Simulation summary

compound  space group  case  functional  remark  result
Ni6Cu5Al intermetallic  #71  -  r²SCAN+SOC  -  near-Fermi-level density of states (DOS, window half-width ≈ 0.4 eV) 1.010 states/eV per atom
tetragonal Fe2B  #140  O_{B} center, O doping level: 25%  LDA  -  near-Fermi-level density of states (DOS, window half-width ≈ 0.4 eV) 0.754 states/eV per atom; spin polarisation in the vicinity of the Fermi level -39.41 %; total spin moment per cell 18.69 μB; max. atomic spin moment ms 2.384 μB
Sr4PbSe5  I4/m  -  r²SCAN+rVV10  -  heat of formation -2.05 eV per atom
K2FeO6I  #225  -  PBEsol  not the ground state; doubtful: the moment doesn't fit the electron count, so bands are partly filled on this k-mesh  max. atomic spin moment ms 3.778 μB
La2Pt3AgSn4 intermetallic  #115  -  r²SCAN+SOC  -  near-Fermi-level density of states (DOS, window half-width ≈ 0.4 eV) 0.428 states/eV per atom
Lu2MoO6 (lutetium molybdenum oxide)  #121  (101) surface plane, thickness t = 15.4 Å  HSE06  -  calculated bandgap energy 4.67 eV
Mo2SeTe3  Cm  sheet, 2 layers  v2-sregTM  doubtful  hole effective mass (harmonic mean over directions) 0.715 mₑ
RuNi4Al5 intermetallic  #83  neutral Ru_{Ni} center, 30-atom supercell, referenced to the pure elements  r2SCAN  -  formation enthalpy -0.22 eV
Ru3CuAl4 intermetallic  #47  neutral V_{Ru} center (14-fold site), 32-atom supercell  LDA  -  near-Fermi-level density of states (DOS, window half-width ≈ 0.4 eV) 0.368 states/eV per atom
BaPtZn intermetallic  #194  -  HSE06  -  bulk modulus B 53 GPa
VMo2TaS8 (vanadium molybdenum tantalum sulfide)  #187  neutral Vac_{S} center (site 4 of 4), 36-atom supercell, referenced to the pure elements  rVV10  -  formation enthalpy 1.34 eV
SrNiSi2 (strontium nickel silicide)  #160  (11-20) surface plane, thickness t = 5.8 Å  HSE06  doubtful: it includes the strain energy of another functional's geometry  E_surf 0.93 J m⁻²
Cd2Zn3Se2Te3  Cm  Cl substituting for Se (next to 3 Cd and 1 Zn), 25% Cl  mBJ  -  calculated maximum bandgap in the neighbourhood of the Fermi energy 1.802 eV; calculated energy of the lowest unoccupied state relative to the highest occupied state 0.000 eV
IrIn3  Pnma  -  PET-MAD-S 1.6 (machine-learned potential)  -  volume per atom 20.9 Å3/atom
Mg3Zn3S4Se2  #8  Al_{Zn} center (site 1 of 3), Al doping level: 16.7%  AM05  -  calculated maximum bandgap in the neighbourhood of the Fermi energy 2.230 eV; calculated energy of the lowest unoccupied state relative to the highest occupied state 0.000 eV
Zr3Ta2Ti3Si8 (zirconium tantalum titanium silicide)  #6  neutral V_{Zr} center (site 2 of 3), 32-atom supercell  r2SCAN  -  near-Fermi-level density of states (DOS, window half-width ≈ 0.4 eV) 0.415 states/eV per atom